Computed values

When Mo5Si3 [I4/mcm] (W5Si3-type structure, in shear on (010) along [001], other stresses relaxed) is calculated with r²SCAN, the Cauchy shear stress τ under 21% shear deformation is 17.0 GPa, the Cauchy shear stress τ under 24.5% shear deformation is 17.3 GPa, the Cauchy shear stress τ under 28% shear deformation is 17.0 GPa and the Cauchy shear stress τ under 31.5% shear deformation is 14.9 GPa.

When the second intermediate in Ga–As bond cleavage of Ga(OH)₂(H₂O)-AsH₂ (GaAs cluster model) by HF in water (4 further explicit waters, etchant at 1 mol/L, a path on which the metal first binds the new group; at this point: with the bond whole and a new group other than water on the metal) is calculated with B3LYP-D4/C-PCM, the Ga–As_LG distance (LG: leaving group) is 2.786 Å, the new Ga–F bond length is 1.836 Å and the angle between the newly formed bond and the leaving-group bond is 86 deg.

When one Xe atom in glassy GeS₂ (at one cell's bottleneck, in a ring of 12 Ge and 12 S atoms, centred 2.73 Å from the nearest atom of the undisturbed glass, closest contact Xe to S 3.35 Å) is calculated with r²SCAN+rVV10 (remark: not checked against measurements; a learned potential made the glass; the top is approximate, as no saddle converged), the activation energy for permeation, from the gas phase to the top of the easiest path through the glass is 0.52 eV, the percolation barrier for diffusion through the glass, measured from the deepest site is 0.90 eV and the permeation-barrier zero-point correction ΔE_ZPE is 0.01 eV.

When Rh(CH2CHCH2)(CO)2 adsorbed on Rh(211) precovered with 1.9 CH2CHCH2 per nm² (1.07 nm² cell) is calculated with optB88-vdW//rev-vdW-DF2 (remark: the same calculation in rev-vdW-DF2 missed its lab check on clean surfaces; the layer rearranges into a higher form than its reference, and a lower one may exist), the Ead (negative = bound) is -3.51 eV and the coverage-induced change in adsorption energy from the clean surface (positive if weaker) is 0.66 eV.

We ran LAK on interstitial nitrogen in an amorphous HfO₂–amorphous SiO₂ dielectric stack between TiN(001) electrodes, O-rich by 1.7 atoms per nm² (in the electrode's outer plane at interface 2 (with the amorphous SiO2), 8.6×10¹³ per cm²) (remark: one site in one model) and found that its Bader charge of the N atom is -1.23 e.

When antipolar orthorhombic Pbca ZrO₂ with a europium cation fraction of 6.25% and a compensating oxygen-vacancy concentration of 1.56% of O sites (relaxed lattice parameters and positions (zero stress), one Zr₃₀Eu₂O₆₃ SQS, no configurational averaging) is calculated with GGA-PBEsol (remark: not checked against measurements), the energy difference from the polar Pca2_1 phase, E − E(Pca2_1) is -5.3 meV per formula unit.

We ran harmonic transition-state theory on rev-vdW-DF2 on the reaction Pt(CH3)2(cod)* + O* → Pt(CH2)(CH3)(cod)* + OH* on Pt(111) (cod: 1,5-cyclooctadiene) (remark: this method missed its lab check on barriers; a lower path, on which other bonds change too, may exist; a much lower path may exist) and found that its common logarithm of the rate constant of the forward reaction in s⁻¹ per site, at 200 °C and unit coverages is -2.8, its common logarithm of the rate constant of the forward reaction in s⁻¹ per site, at 300 °C and unit coverages is 0.0 and its common logarithm of the rate constant of the forward reaction in s⁻¹ per site, at 400 °C and unit coverages is 1.9.

We ran r²SCAN on HSE06 geometries on a Zn dopant on a Sn site (Zn_Sn) in rutile tin dioxide (charge +2, spin 2, about C2v symmetry, nucleus: Sn with 6 O at 2.02 to 2.19 Å, 3.72 Å from the atom with the most spin, mean of 4 alike) (remark: a lower, rearranged state exists) and found that its N↑ − N↓ in the atom's Voronoi cell is -0.007 electrons.

We ran r²SCAN+rVV10 on EtSH adsorbed on zinc-blende ZnS(110), with one H2S for each top Zn, a third of them split into SH and H (coverage 0.82 per nm², intact) (remark: at best metastable, as a reacted form is lower in r2SCAN+rVV10) and found that its surface preparation energy (distortion to the adsorption geometry) is 0.02 eV, its deformation energy of the adsorbate is 0.00 eV, its interaction energy of the strained adsorbate and surface in the distortion/interaction analysis is -0.44 eV and its nonlocal dispersion component of E_ads is -0.22 eV.

When a Zn atom (bonded to 4 O; 2.90 Å from the defect) at interstitial H (charge +1; as a hydroxyl; nearest metals Zn at 2.4 Å, Zn at 2.5 Å, In at 2.6 Å, In at 2.9 Å and Zn at 2.9 Å) in amorphous In-Zn-O with In:Zn = 1:3 is calculated with HSE06 on r²SCAN geometries (remark: such values missed their lab check; a learned potential made the glass; includes a lasting rearrangement of the glass; the sign means little, as η is near 1), the nuclear quadrupole coupling constant C_Q of ⁶⁷Zn is -18.8 MHz.

We ran r²SCAN on an ordered alloy with As on 1 of 16 W sites in tungsten [Im3̄m, No. 229] (W₁₅As cell in Pm-3m, no net charge, uniaxial-stress tension in [100], other stress components zero) and found that its spacing of the W-W neighbours stretched most by the load at 0% strain in tension is 3.169 Å, its spacing of the W-W neighbours stretched most by the load at 1% strain in tension is 3.203 Å, its spacing of the W-W neighbours stretched most by the load at 2.5% strain in tension is 3.253 Å, its spacing of the W-W neighbours stretched most by the load at 5% strain in tension is 3.338 Å, its spacing of the W-W neighbours stretched most by the load at 7.5% strain in tension is 3.424 Å and its spacing of the W-W neighbours stretched most by the load at 10% strain in tension is 3.512 Å.

When a near-interface Ga dangling bond backed by three N, SiO₂ on the polar faces of Al₀.₂₅Ga₀.₇₅N (0.6 Å into the Al0.25Ga0.75N from interface 1, the metal face, (0001), of Al0.25Ga0.75N against SiO2, total charge 0, reaction: among the atoms of Ga-H + H2O, a step that breaks Ga-H, Ga-O and O-H and forms Al-O, Ga-O and H-H) is calculated with HISS + transition-state theory with a kT/h prefactor (remark: one path at one site in one model; a more direct path may be much lower; may include a change elsewhere in the stack; not checked against measurements), the base-10 logarithm of the zero-point-corrected forward rate in s⁻¹ at 125 °C is -3.9, the base-10 logarithm of the zero-point-corrected forward rate in s⁻¹ at 400 °C is 3.2, the log10 of the reverse-reaction rate per second with zero-point vibrational energy correction, 125 °C is 9.3 and the log10 of the reverse-reaction rate per second with zero-point vibrational energy correction, 400 °C is 11.0.

We ran ωB97M-V/C-PCM//B3LYP-D4 with no outer waters and a literature proton hydration energy on the aqueous equilibrium [Bi(SO4)(H2O)6]⁺ ⇌ [Bi(SO4)(OH)(H2O)5] + H⁺ (ligand, in any protonation state: sulfate) (remark: the same calculation in ωB97M-V/SMD missed its lab check) and found that its ionisation constant pKa at 25 °C is -5.2.

We ran HSE06 on r²SCAN geometries on an In atom (bonded to 5 O and 1 H; to 6 O without the defect; 2.07 Å from the defect) at an O vacancy holding two H (charge 0; as two H on metals; the missing O was bonded to 2 In, 1 Ga and 1 Zn; nearest metals In at 2.0 Å, Ga at 2.3 Å, Zn at 2.6 Å, In at 2.6 Å and Zn at 3.5 Å) in amorphous InGaZnO₄ with a low mass density of 4.75 g cm⁻³ (remark: such values missed their lab check, which had only other elements; a learned potential made the glass; includes a lasting rearrangement of the glass) and found that its ¹¹⁵In quadrupole coupling C_Q (eQV_zz/h) is 194 MHz.

When polar o-Hf₀.₅Zr₀.₅O₂ with 6.25% of the cations replaced by Ca and 3.12% of the O sites left vacant as compensation ((111) layer under equibiaxial strain of +2%, one Hf₁₅Zr₁₅Ca₂O₆₂ special quasi-random cell, domain-wall-free switching with interchange of spacer and polar sublayers) is calculated with GGA-PBEsol (remark: the same calculation in r2SCAN+rVV10 missed its lab check; real films switch at far lower fields), the Ec (intrinsic, max. path slope, forward) is 5.4 MV/cm and the Ec (intrinsic, max. path slope, backward) is 2.5 MV/cm.

We ran r²SCAN on an O atom (bonded to 3 In; 3.93 Å from the defect) at interstitial H (charge -1; as H on metal; nearest metals Zn at 1.7 Å, In at 1.9 Å, In at 2.2 Å, In at 2.8 Å and In at 3.2 Å) in amorphous indium gallium zinc oxide with an atomic ratio of In:Ga:Zn = 3:1:2 (remark: not checked against measurements; a learned potential made the glass; usually not the lowest form at this charge; without the cell's charged background, about 0.2 eV higher per unit of positive charge; with the core hole its sign may differ) and found that its O 1s binding energy shift in the initial-state approximation, relative to the O mean in the pristine film is -0.37 eV and its initial-state oxygen 1s core-electron binding energy minus that of the same atom without the defect is -0.01 eV.